DFT results

According to ωB97X-D3(BJ), the ligand redistribution Rh(CH2CHCH2)3(g) + SiCl4(g) → Rh(CH2CHCH2)2Cl(g) + SiCl3CH2CHCH2(g) has a ΔSr(T = 298 K, P = 1 bar) of 55.4 J/(mol K) and a ΔZPE of reaction of -2.9 kJ mol⁻¹.

According to ωB97X-D3(BJ), the gas-phase protolysis GeCl4 + HCOOH → GeCl3OCHO + HCl has a ΔSr(T = 298 K, P = 1 bar) of -6.4 J/(mol K) and a ΔZPE of reaction of -11.3 kJ mol⁻¹.

At the ωB97X-D3(BJ) (ωB97X-V for some structures) level, the gas-phase oxidative addition Ru(PhEt) + SiH2Cl2 → Ru(SiH2Cl)(PhEt)Cl (PhEt: ethylbenzene) shows a ΔSr(T = 298 K, P = 1 bar) of -192.3 J/(mol K) and a ΔZPE of reaction of 8.4 kJ mol⁻¹.

According to ωB97X-D3(BJ), the gas-phase ligand exchange Ga(CH3)3 + BH3 → GaH(CH3)2 + BH2CH3 has a ΔSr(T = 298 K, P = 1 bar) of 20.3 J/(mol K) and a ΔZPE of reaction of 1.9 kJ mol⁻¹.

At the ωB97X-D3(BJ) level, the gas-phase protolysis Pt(MeCp)(CH3)3 + HCOOH → Pt(HCOO)(MeCp)(CH3)2 + CH4 shows a ΔSr(T = 298 K, P = 1 bar) of -47.3 J/(mol K) and a ΔZPE of reaction of -2.5 kJ mol⁻¹.

According to ωB97X-D3(BJ), the gas-phase ligand exchange WCl5 + SiH3N(CH3)2 → W(N(CH3)2)Cl4 + SiH3Cl has a ΔSr(T = 298 K, P = 1 bar) of -4.1 J/(mol K) and a ΔZPE of reaction of 0.0 kJ mol⁻¹.

According to ωB97X-D3(BJ), the gas-phase silylation TaF5 + Si2H6 → Ta(SiH3)F4 + SiH3F has a ΔSr(T = 298 K, P = 1 bar) of 21.3 J/(mol K) and a ΔZPE of reaction of 1.5 kJ mol⁻¹.

At the ωB97X-D3(BJ) level, the gas-phase silylation Ru(CH3)Cp(CO)2 + SiH4 → Ru(SiH3)(CH3)(CO)2 + CpH shows a ΔSr(T = 298 K, P = 1 bar) of 62.2 J/(mol K) and a ΔZPE of reaction of -0.3 kJ mol⁻¹.

According to ωB97X-D3(BJ), the ligand redistribution SiH3N(CH3)2(g) + AlCl3(g) → SiH2ClN(CH3)2(g) + AlHCl2(g) has a ΔSr(T = 298 K, P = 1 bar) of 1.3 J/(mol K) and a ΔZPE of reaction of -0.7 kJ mol⁻¹.

At the ωB97X-D3(BJ) level, the gas-phase reaction MoO2Br2 + Si(OH)(NH2)3 → MoO2(OSi(NH2)3)Br + HBr (second reactant: a molecular model of a silanol on nitride; surface modeled: silicon nitride) (remark: the new group bends back onto the metal, which a surface may not allow) shows a ΔSr(T = 298 K, P = 1 bar) of -41.6 J/(mol K) and a ΔZPE of reaction of -8.1 kJ mol⁻¹.

At the ωB97X-D3(BJ) level, the vapor-phase exchange reaction of HfF4 with SiH3N(CH3)2 yielding Hf(N(CH3)2)F3 and SiH3F shows a ΔSr(T = 298 K, P = 1 bar) of 6.7 J/(mol K) and a ΔZPE of reaction of -1.3 kJ mol⁻¹.

At the ωB97X-D3(BJ) level, the oxidative addition reaction Ru(CH2CHCHCH2)(CO)2 + Si2H6 → Ru(CH2CHCHCH2)(SiH3)2(CO)2 in the gas phase (remark: the bond is only partly broken in the product) shows a ΔSr(T = 298 K, P = 1 bar) of -192.0 J/(mol K) and a ΔZPE of reaction of 14.8 kJ mol⁻¹.

According to ωB97X-D3(BJ), the gas-phase reaction Si(OCH3)3(CH2CH2CH3) + cyclo[CH2SiH2CH2SiH2] → Si(OCH3)2(CH2CH2CH3)(CH2SiH2CH2SiH2OCH3) (second reactant: a molecular model of a carbosilane ring of two Si; surface modeled: a low-k organosilicate) has a ΔSr(T = 298 K, P = 1 bar) of -167.7 J/(mol K) and a ΔZPE of reaction of 6.2 kJ mol⁻¹.

According to ωB97X-D3(BJ), the vapor-phase reaction of NiCl2(TMEDA) with BH3 to form NiHCl(TMEDA) and BH2Cl (tmeda: tetramethylethylenediamine) (remark: a ground state's spin is unsure) has a ΔSr(T = 298 K, P = 1 bar) of 23.3 J/(mol K) and a ΔZPE of reaction of -0.8 kJ mol⁻¹.

According to ωB97X-D3(BJ), the protonolysis reaction IrF6(g) + N2H4(g) → Ir(NH2NH)F5(g) + HF(g) (remark: spin-contaminated) has a ΔSr(T = 298 K, P = 1 bar) of 0.2 J/(mol K) and a ΔZPE of reaction of -9.9 kJ mol⁻¹.

At the ωB97X-D3(BJ) level, the gas-phase ligand exchange SiH2I2 + Zn(C2H5)2 → SiHI2CH2CH3 + ZnH(C2H5) shows a ΔSr(T = 298 K, P = 1 bar) of -10.7 J/(mol K) and a ΔZPE of reaction of -0.9 kJ mol⁻¹.

At the ωB97X-D3(BJ) level, the gas-phase insertion TaCl5 + SiH2 → Ta(SiH2Cl)Cl4 (remark: the bond is only partly broken in the product) shows a ΔSr(T = 298 K, P = 1 bar) of -152.0 J/(mol K) and a ΔZPE of reaction of 17.0 kJ mol⁻¹.

At the ωB97X-D3(BJ) level, the ligand redistribution TiI4(g) + SiH(CH3)3(g) → TiHI3(g) + SiI(CH3)3(g) shows a ΔSr(T = 298 K, P = 1 bar) of 24.5 J/(mol K) and a ΔZPE of reaction of -3.9 kJ mol⁻¹.

At the ωB97X-D3(BJ) level, the gas-phase silylation reaction WO2Cl2 + Si2H6 → WO2(SiH3)Cl + SiH3Cl shows a ΔSr(T = 298 K, P = 1 bar) of 13.6 J/(mol K) and a ΔZPE of reaction of 1.3 kJ mol⁻¹.

According to ωB97X-D3(BJ), the protonolysis channel of the gas-phase AlF3 + HN(CH3)2 reaction leading to Al(N(CH3)2)F2 + HF has a ΔSr(T = 298 K, P = 1 bar) of -16.7 J/(mol K) and a ΔZPE of reaction of -8.1 kJ mol⁻¹.

At the ωB97X-D3(BJ) level, the ligand redistribution SiF4(g) + Al(CH3)3(g) → SiF3CH3(g) + Al(CH3)2F(g) shows a ΔSr(T = 298 K, P = 1 bar) of 18.6 J/(mol K) and a ΔZPE of reaction of 3.1 kJ mol⁻¹.

According to ωB97X-D3(BJ), the ligand redistribution B(CH3)3(g) + Si2H6(g) → BH(CH3)2(g) + CH3SiH2SiH3(g) has a ΔSr(T = 298 K, P = 1 bar) of 22.5 J/(mol K) and a ΔZPE of reaction of 2.7 kJ mol⁻¹.

At the ωB97X-D3(BJ) level, the gas-phase ligand exchange Pt(CH3)2(cod) + AlCl3 → Pt(CH3)(cod)Cl + Al(CH3)Cl2 (cod: 1,5-cyclooctadiene) shows a ΔSr(T = 298 K, P = 1 bar) of 23.3 J/(mol K) and a ΔZPE of reaction of -1.2 kJ mol⁻¹.

According to ωB97X-D3(BJ), the gas-phase protolysis Ni(CH2CHCH2)Cp + CH3OH → Ni(CH3O)Cp + CH3CHCH2 has a ΔSr(T = 298 K, P = 1 bar) of 53.1 J/(mol K) and a ΔZPE of reaction of -4.1 kJ mol⁻¹.

According to ωB97X-D3(BJ), the gas-phase ligand exchange TaF5 + TiCl4 → TaClF4 + TiCl3F has a ΔSr(T = 298 K, P = 1 bar) of 19.9 J/(mol K) and a ΔZPE of reaction of 0.2 kJ mol⁻¹.

At the ωB97X-D3(BJ) level, the ligand redistribution BCl3(g) + BH3(g) → BHCl2(g) + BH2Cl(g) shows a ΔSr(T = 298 K, P = 1 bar) of 24.5 J/(mol K) and a ΔZPE of reaction of 5.7 kJ mol⁻¹.

According to ωB97X-D3(BJ), the gas-phase reaction Hf(MeCp)2(CH3)2 + SiH3NHSiH3 → Hf(N(SiH3)2)(MeCp)2(CH3) + CH4 (second reactant: a molecular model of an imide bridge; surface modeled: silicon nitride) has a ΔSr(T = 298 K, P = 1 bar) of -67.4 J/(mol K) and a ΔZPE of reaction of 4.7 kJ mol⁻¹.

At the ωB97X-D3(BJ) level, the gas-phase reaction MoH2Cp2 + SiCl(OSiH3)3 → MoH2CpCl + Si(OSiH3)3(cyclo[CHCHCHCHCH]) (second reactant: a molecular model of a chloride; surface modeled: silica) shows a ΔSr(T = 298 K, P = 1 bar) of 7.6 J/(mol K) and a ΔZPE of reaction of -4.5 kJ mol⁻¹.

At the ωB97X-D3(BJ) level, the gas-phase silylation SiH2Cl2 + Si2H6 → SiH3SiH2Cl + SiH3Cl shows a ΔSr(T = 298 K, P = 1 bar) of 11.5 J/(mol K) and a ΔZPE of reaction of 0.6 kJ mol⁻¹.

According to ωB97X-D3(BJ), the gas-phase reaction HfCpCl3 + Si(NH2)(OSiH3)3 → Hf(NH2)Cl3 + Si(OSiH3)3(cyclo[CHCHCHCHCH]) (second reactant: a molecular model of an amino group on oxide; surface modeled: silicon oxynitride) has a ΔSr(T = 298 K, P = 1 bar) of 13.5 J/(mol K) and a ΔZPE of reaction of -6.4 kJ mol⁻¹.

At the ωB97X-D3(BJ) level, the gas-phase reaction HfI4 + SiF(OSiH3)3 → HfFI3 + SiI(OSiH3)3 (second reactant: a molecular model of a fluoride; surface modeled: silica) shows a ΔSr(T = 298 K, P = 1 bar) of 23.7 J/(mol K) and a ΔZPE of reaction of -2.0 kJ mol⁻¹.

According to ωB97X-D3(BJ), the homogeneous gas reaction GeCl4 + CH3 → GeCl3 + CH3Cl (abstraction route) has a ΔSr(T = 298 K, P = 1 bar) of 26.2 J/(mol K) and a ΔZPE of reaction of 16.6 kJ mol⁻¹.